Calculated properties

Fe3PdN [Pm-3m] was studied in r2SCAN, where its bulk modulus B_0 equals 206 GPa.
YAlSe2Cl2 [P2/c] was studied in r2SCAN, where its shear modulus μ equals 7 GPa and its elastic modulus equals 18 GPa.